Q: What does scalar-relativistic MP2 give for an isolated pair of neutral Ba and Os atoms (lowest electronic state found, head-on collision, by centre-of-mass energy) (remark: not checked against measurements; lacks spin-orbit coupling, which matters here; far from CCSD(T), as second order isn't enough)?
A: The apsis of the collision at 1 eV is 1.860 Å, the apsis of the collision at 3 eV is 1.803 Å and the apsis of the collision at 10 eV is 1.671 Å.

Task: estimate the r²SCAN result for an O atom (bonded to 2 Ga and 2 Zn; 2.48 Å from the defect) at interstitial H (charge -1; as H on metal; nearest metals In at 2.1 Å, In at 2.1 Å, Zn at 2.7 Å, Ga at 2.7 Å and In at 2.7 Å) in amorphous form of InGaZnO4 (remark: such values missed their lab check; a learned potential made the glass; usually not the lowest form at this charge).
Answer: C_Q(¹⁷O) -3.42 MHz and EFG asymmetry parameter η 0.75

Task: estimate the optB88-vdW//rev-vdW-DF2 result for the elementary step *NH → *H + *N on the Si-terminated (111) surface of NiSi2 (remark: not checked against measurements).
Answer: reaction energy relative to isolated adsorbed species, without coadsorbate interactions 0.61 eV

Q: What does PBE0-D3(BJ)/SMD//B3LYP-D4 give for the aqueous cleavage of the Si-O bond of SiH-O at a corner of the cage Si4O6, whose other corners bear H (a cluster model of hydrogen silsesquioxane) by HF with H3O⁺ (3 further explicit waters, etchant at 1 mol/L, its parts already together, associative path) (remark: this method missed its lab check)?
A: The ΔG(separated reactants → reactant complex) at 25 °C is 31.5 kJ/mol, the activation free energy ΔG‡ from the isolated reactants to TS1 at 25 °C (H transfer with formation of the Si-F bond) is 45.4 kJ/mol, the ΔG of the adduct intermediate with respect to the separate reactants at 25 °C is 42.2 kJ/mol and the relative Gibbs energy of the post-reaction complex (25 °C, separated reactants as zero) is -54.9 kJ/mol.

Task: estimate the LAK + Boltzmann transport with a constant mean free path result for LaRh2Si2 (I4/mmm) (r2SCAN structure) (remark: not checked against measurements).
Answer: Δρ_⊥/ρ_0 (orbital, averaged over three axes, Bλ = 100 T·nm) 0.81 %, Δρ_⊥/ρ_0 (orbital, averaged over three axes, Bλ = 1000 T·nm) 25 %, longitudinal orbital MR (three-axis average, field × mean free path = 100 T nm) 0.30 % and longitudinal orbital MR (three-axis average, field × mean free path = 1000 T nm) 11 %

Q: What does r²SCAN + Landauer transport give for the oxygen-containing 70° asymmetric GB with boundary planes (10 -6 -4 1) and (8 -6 -2 -9) in hcp ruthenium (lowest arrangement found, 3.97 solute atoms per nm²) (remark: this method missed its lab check on pure metals' clean boundaries; the solute changed the boundary's structure; a lower structure may exist)?
A: The solute-induced increase in specific grain boundary resistance is 0.123 fΩ m², the resistance–area product (RA) is 0.882 fΩ m², the mean electron reflection probability for incidence from the (10 -6 -4 1) grain is 55.5 %, the mean electron reflection probability for incidence from the (8 -6 -2 -9) grain is 60.9 % and the specific Landauer conductance (per unit area) is 0.6596 ×10¹⁵ S/m².

Q: What does rev-vdW-DF2//r²SCAN+rVV10 give for the reaction SiH4(g) → SiH3* + H* (dissociative adsorption; SiH3 goes to the As atom and H to the Ga atom) at a threefold atom at the trench's edge and the dimer atom that it bears (bare Ga and bare As) on clean GaAs(001) β2(2×4) (2.55 nm² cell) (remark: not checked against measurements)?
A: The adsorption energy prior to reaction, negative for binding is -0.29 eV and the overall reaction energy, from the separated reactants to the product is -0.48 eV.

Q: What does transition-state theory on ωB97M(2)//PBE0-D3(BJ) give for the gas-phase reaction SeHF → Se + HF (remark: not checked against measurements; the products need a change of spin)?
A: The log10(k∞/s⁻¹) at 200 °C is -9.6, the log10(k∞/s⁻¹) at 300 °C is -5.5 and the log10(k∞/s⁻¹) at 400 °C is -2.7.

Q: What does r²SCAN-D4//ωB97X-D3(BJ) give for the reaction Fe(C2H4)(CO)4(g) + e⁻ → Fe(CO)4⁺(g) + C2H4(g) + 2e⁻ (remark: not checked against measurements; the double hybrid and the other functionals disagree; a ground state's spin is unsure)?
A: The thermochemical threshold at 0 K is 9.12 eV.

Q: What does r²SCAN+rVV10 give for hydroxylated low-quartz SiO2(0001) with 9.7 × 10^14 cm⁻² geminal silanols, after adsorbing 5.6 × 10^14 cm⁻² HF (1.44 nm² cell)?
A: The q_H from Bader charge analysis, averaged over added H with 1 O in the first coordination shell is 0.63 e and the ⟨d(H–O)⟩ for added H bonded to 1 O is 0.985 Å.

Q: What does LAK on r²SCAN geometries give for a Zn atom (bonded to 4 O at 1.87 to 2.09 Å) in a-In–Ga–Zn–O with cation ratio In:Ga:Zn = 2:1:2 (defect-free, quenched sample 4) (remark: such values missed their lab check; a learned potential made the glass)?
A: The ⁶⁷Zn quadrupole coupling constant (C_Q) is 29.3 MHz.

Q: What does HSE06 give for Rh on Si's site in 3C-SiC (F-43m) (in its lowest form at each charge) (remark: the spin is unsure; not checked against measurements)?
A: The charge-state transition level (0/-1) referenced to the VBM is 2.20 eV, the pressure coefficient of the energy separation from the VBM up to the (0/-1) level is 7 meV/GPa and the pressure coefficient of the (0/-1) transition level relative to the conduction band, as depth below the CBM is -9 meV/GPa.